Computed values

According to PBE0@PBE, zinc-blende BP (F-43m) (+2.4% uniaxial strain along [001], other dimensions held) has a computed band-gap energy of 2.43 eV. When unstrained BP (F-43m) is measured, the band gap is 2.0 eV (298 K).